Calculated properties

[rev-vdW-DF2] Mo(PhEt) adsorbed on Mo(111), PhEt: ethylbenzene: shortest Mo(adsorbate)–Mo(surface) bond length = 2.60 angstrom, longest C-C bond length in the adsorbate = 1.53 angstrom, d_max(Mo-C) within the adsorbate = 2.35 angstrom
[rev-vdW-DF2] surface-bound MoN on (001)-oriented, Mo/N-terminated beta-phase Mo2N: shortest Mo(adsorbate)–Mo(surface) bond length = 2.43 angstrom, nearest-neighbour N_ads–Mo_surf distance = 2.08 angstrom, d(Mo–N) in the adsorbate = 1.82 angstrom